the aqueous cleavage of the Si-N bond of Si(NH2)3-NHSi(CH3)3 (a cluster model of SiCN) by H3PO4 (3 further explicit waters, etchant at 1 mol/L, associative path) was studied in r2SCAN-D4/SMD//B3LYP-D4 (remark: this method missed its lab check; in ωB97M-V/SMD it lies below a neighboring minimum, so is no barrier from that side), where its free energy of the second transition state (2 hydrogen transfers) with respect to the isolated reactants at 25 °C equals -32.7 kJ mol⁻¹ and its free energy of the third activated complex (H transfer) relative to the sum of the individual reactant free energies at 25 °C equals -67.7 kJ mol⁻¹.

Within r2SCAN+rVV10, Ba-substituted perovskite SrTiO3 (3 Ba on Sr sites per 4 formula units) (lowest arrangement found, (001) film clamped to the lattice of SrRuO3, space group P4mm) (remark: not checked against measurements; for one orientation of the dopants) is found to have an energy cost of straining the stress-free cell of 19.1 meV per formula unit, a ½(σ_11 + σ_22) in the film plane (positive when tensile) of -3.5 GPa and a biaxial misfit strain (+ tensile, − compressive) of -1.72 %.

Within HSE06, a nitrogen interstitial defect in alpha-quartz SiO2 (N↑ − N↓ equivalent to 1 μB at q = -2 and 0 μB at q = -3, higher-lying local minimum at q = -2) (remark: one charge is never the lowest (negative U); an unsure charge correction) is found to have a (2-/3-) charge transition level above the VBM of 5.49 eV and a (2-/3-) charge transition level below the CBM of 2.33 eV.

Within one-shot HSE06 on r2SCAN+rVV10 orbitals and geometries, a freestanding rutile-type TiO2 (P42/mnm) nanosheet with (100) faces and a thickness of 3 cation layers (clean surface) (remark: not checked against measurements; the k-mesh can miss a band edge) is found to have a mean IE of the two faces of 8.82 eV.